Crystal  Symmetry  Case  Method  Remark  Result
Pb$_{2}$TeBr$_{2}$  C2/m  -  HSEsol  without LO-TO splitting  highest phonon wavenumber at q = 0 (without LO–TO splitting) 154 cm-1
V$_{2}$SrO$_{5}$  Pmmn  temperature: 300, mass of: Sr, mass: 40.0  Boltzmann equation in r²SCAN+U, with Sr's mass set to 40  -  r2SCAN+U BTE mode-averaged phonon linewidth normalized by frequency at 300 K with mass substitution on one element 1.38 %; off-diagonal fraction of the phonon thermal conductivity at 300 K in an r2SCAN+U BTE calculation with the mass of one atomic species changed 3.74 %; 4ph share of the total scattering rate of heat-carrying phonons at 300 K (r2SCAN+U phonon BTE, mass substitution on one element) 5.4 %; κ-weighted median phonon MFP at 300 K with mass substitution on one element (Boltzmann transport, r2SCAN with Hubbard U) 24.6 nm
Co$_{6}$Hf$_{2}$B  Fm-3m  -  r2SCAN meta-GGA  -  shear modulus 100 GPa; modulus of elasticity 260 GPa
InZnSbSe  R3m  -  HSE06+D3  -  theoretical minimum vertical gap between the valence and conduction bands 0.22 eV; ρ 5.63 g/cm³; formation energy ΔE$_{cp}$ relative to the most competing phases 133 meV atom⁻¹
In$_{2}$BaP$_{2}$  P6$_{3}$/mmc  -  HSE06 hybrid DFT  -  theoretical energy band gap 0.79 eV
Ag7Al3  C2/m  (310) surface  r2SCAN meta-GGA  -  vacuum work function 4.52 eV
Ga$_{11}$ZnCo$_{4}$  P2/m  -  r2SCAN meta-GGA  -  ρ 7.28 g/cm³; formation energy ΔE$_{cp}$ relative to the most competing phases 0 meV atom⁻¹; cohesive energy E$_{c}$ 3.42 eV/atom; density of states at the Fermi energy 0.35 per eV per atom
Mg$_{2}$TeSe(11-20) slab  R3m  -  r²SCAN+rVV10  -  surface energy σ 0.49 J m⁻²
K2AgP  Cmcm  (110) surface  r2SCAN meta-GGA  -  surface energy σ 0.39 J m⁻²
MnNiCuO$_{4}$  P4$_{3}$22  temperature: 300, grain: 20  Boltzmann equation in PET-OMat, on a structure that the potential relaxed and DFT didn't  without scattering by spins  average κ$_{L}$ at 300 K (MLIP, BTE) 7.72 W m-1 K-1; maximum directional lattice thermal conductivity κ$_{lat}$ at T = 300 K (BTE with MLIP force constants) 8.20 W m-1 K-1; smallest principal value of the MLIP-based BTE lattice thermal conductivity tensor at 300 K 7.48 W m-1 K-1; lattice thermal conductivity anisotropy ratio κ$_{max}$/κ$_{min}$ at 300 K (BTE, machine-learned potential) 1.10; average lattice thermal conductivity without isotope scattering at 300 K from the Boltzmann transport equation with a machine-learned interatomic potential 7.77 W m-1 K-1; aa component of the lattice thermal conductivity tensor at 300 K (phonon Boltzmann equation, ML interatomic potential) 7.48 W m-1 K-1
ThNBr  P4/nmm  -  r2SCAN meta-GGA  -  bulk elastic modulus 36 GPa
Fe$_{2}$GeO$_{4}$  Fd-3m  -  Boltzmann equation in the hybrid HSE06  -  wave-like tunneling fraction of κ$_{L}$ at 300 K from the Boltzmann transport equation with HSE06 5.30 %; average phonon linewidth-to-frequency ratio at 300 K from the Boltzmann transport equation with HSE06 1.88 %
V$_{5}$C$_{2}$(01-1) slab  P-1  -  r2SCAN meta-GGA  -  surface energy σ 3.11 J m⁻²
PtAgPS$_{2}$  Cmc2$_{1}$  -  rev-vdW-DF2  -  magnetic moment per atom 0.00 μB/atom
Ti$_{2}$BC  Cmcm  -  r2SCAN meta-GGA  -  London magnetic penetration depth of the defect-free crystal (r2SCAN plus any SOC correction) 60 nm; coherence length ξ of the defect-free superconductor from r2SCAN, with any correction for spin-orbit interaction 2250 nm; electron–phonon coupling constant times mean square phonon energy (r2SCAN, including any spin–orbit correction) 1000 meV²; ω$_{ln}$ 45.2 meV
monoclinic ErLiO$_{2}$(110) slab  -  -  r2SCAN meta-GGA  -  surface energy σ 1.01 J m⁻²